We ran PET-OMat-S (machine-learned potential) on L21 MnCo₂Sn ((001) biaxial strain, ε = +1.5%) and found that its wavenumber of the lowest-lying optical phonon at the Brillouin zone centre (negative if imaginary) is 192.7 cm⁻¹.